Computed values

crystal & symmetry & method & median of the optical transition energies [eV] \\
\hline
RbInF₂Cl₂ & P4/mmm & HSE06+BSE & 8.796 \\